Calculated properties

formula & space group & case & functional & remark & result \\
\hline
monoclinic CGe$_{7}$Si$_{8}$ & Pm, #6 & gallium-on-silicon substitution (Ga$_{Si}$) (site 4 of 8), 12.5% Ga doping & GFN1-xTB (tight binding) & - & DOS within ~0.4 eV of E$_{F}$ 0.286 states/eV per atom \\
(010) orthorhombic O$_{2}$PdRb$_{2}$ surface & Immm, #71 & film thickness 6.1 Å & DFT (LDA) & doubtful: it includes the strain energy of another functional's geometry & E$_{surf}$ 0.58 J/m² \\
FrTl2Cl3 & I4/mmm & neutral Cl vacancy (next to 1 Fr and 5 Tl), 30-atom cell & DFT-PBEsol & - & calculated largest energy gap near the Fermi level 2.295 eV; calculated E$_{LUMO}$ − E$_{HOMO}$ 0.271 eV \\
rhombohedral F$_{3}$Li$_{2}$NaO$_{3}$W & R3, #146 & - & DFT-r2SCAN & - & calculated bandgap energy 5.07 eV \\
(11$\bar{2}$0) rhombohedral KScSe$_{2}$ surface & R3m, #160 & film thickness 5.9 Å & PET-MAD-S 1.6 (machine-learned potential) & - & E$_{surf}$ 0.63 J/m² \\
Ca3Ir2Zn3 & Cmcm & (001) surface, 22.2 Å film & r²SCAN+SOC & doubtful: it includes the strain energy of another functional's geometry & E$_{surf}$ 0.89 J/m² \\
rhombohedral Cd$_{4}$SeTe$_{4}$Zn & R3m, #160 & - & DFT (LDA) & doubtful: it includes the strain energy of another functional's geometry & enthalpy of formation -0.31 eV per atom \\
(100) tetragonal B$_{2}$BaIrRh surface & I$\bar{4}$m2, #119 & film thickness 7.8 Å & DFT-r2SCAN & - & average nearest-neighbor distance ⟨d$_{NN}$⟩ 2.240 Å; extent of the slab's atomic coordinates along the surface normal 6.510 Å; minimum nearest-neighbour distance 1.992 Å \\